Simulation summary

A (110) film of Au2Al (about 9 Å thick, with Zn for the outermost Al) was studied in DFT (LDA), where its mean distance to the nearest neighbour equals 2.680 Å, its height between the outermost atoms equals 7.064 Å and its distance from a replaced site to the nearest atom of the rest of the film equals 2.711 Å.
Within RPBE, calcite-type indium orthoborate is found to have a computed widest gap near the Fermi level of 3.002 eV and a computed gap between filled and empty levels of 3.002 eV. As measured, it has a band gap of 5.3 eV (calcite type, powder).
Within PBE+D3(BJ), a sheet of Mg2ZnCl6 is found to have a computed band gap of 4.87 eV.
Within DFT-PBE, MoWN₂ (space group P3m1, No. 156) is found to have a lattice constant a of 2.858 Å and a lattice constant c of 11.51 Å.
Within MACE-MPA-0 (machine-learned potential), W₃Mo₂Si₁₀ (space group Fmmm, No. 69) is found to have a volume of 13.5 Å³/atom.
Within DFT (r2SCAN), SiGe (space group Cm, No. 8) is found to have a lattice constant a of 13.01 Å, a lattice constant b of 3.924 Å and a lattice constant c of 5.549 Å.
Within BLYP, a neutral vacancy on the platinum sublattice (VPt) in isoferroplatinum (Pt₃Fe) (32-atom cell) is found to have a density of states within about 0.4 eV of the Fermi level of 1.045 states/eV per atom, a spin polarisation near the Fermi level of -34.41 %, a net spin moment of the cell of 32.06 μB and a largest spin moment on one atom of 3.120 μB.
BaGa₃Au₂ (space group P3̄m1, No. 164) was studied in DFT (r2SCAN), where its volume equals 22.4 Å³/atom.
Within RPBE, the (11-20) surface of wurtzite AlAs (space group P63mc) (10.0 Å film) is found to have an electron affinity of 3.63 eV. Measurements on AlAs (F-43m) find an electron affinity of 3.5 eV (300 K).
Within PBEsol+D3(BJ), Ag₆SbAsO₈ (space group P23, No. 195) is found to have a density of states within about 0.4 eV of the Fermi level of 0.373 states/eV per atom.
Within DFT-PBE, a (1 0 0) slab of PdNi (space group C2/m, No. 12) (4.3 Å film) is found to have a work function of 5.08 eV.
Within DFT (r2SCAN), W₃Mo₂ (space group Fmmm, No. 69) is found to have a density of states within about 0.4 eV of the Fermi level of 0.512 states/eV per atom.
A neutral Pt-on-Bi antisite in half-Heusler LaPtBi (space group F-43m) (24-atom cell) was studied in DFT-PBE, where its mean outward shift of the defect site's first shell of neighbours equals 0.136 Å and its largest shift of a host atom equals 0.136 Å.
CoNiB (space group Fmmm, No. 69) was studied in PET-OMat-S (machine-learned potential), where its volume equals 8.6 Å³/atom.
A 2D sheet of Bi₅SbTe₃Se₆ was studied in DFT (LDA) (remark: doubtful: it includes the strain energy of another functional's geometry), where its energy of mixing from Bi5SbTe9 and Bi5SbSe9 as such sheets equals 26.36 meV/atom.
LuTiB4 (space group Immm) was studied in DFT-PBEsol, where its volume equals 9.6 Å³/atom.